Calculated properties

low-density a-InGaZnO4 (ρ = 4.75 g/cm³), O atom (bonded to 4 Zn; 3.66 Å from the defect) at an O vacancy holding one H (charge -1; as H on metal; the missing O was bonded to 1 In and 3 Zn; nearest metals Zn at 1.7 Å, In at 2.0 Å, Zn at 2.3 Å, Zn at 3.1 Å and Zn at 3.2 Å)
functional: HSE06 on r2SCAN geometries
remark: such values missed their lab check; a learned potential made the glass; it may ionize in a larger cell; metals trap two of the electrons, and in HSE06 such forms are almost never as stable as charge +1
¹⁷O C_Q: -2.69 MHz